Computed values

The reaction O-HfI3* + H2O + H2O → O-HfI2(OH)* + HI + H2O (co-reactant's ligand exchange; following O-H* + HfI4 → O-HfI3* + HI; the grafted Hf is bonded to one O and one OH of the surface) on α-cristobalite SiO2(101) with 4.9 single silanols per nm² (1.63 nm² cell) was studied in r2SCAN+rVV10 (remark: the saddle covers only part of the step; the saddle may be that of another motion), where its lower bound on the imaginary frequency of the transition state equals 29 cm⁻¹.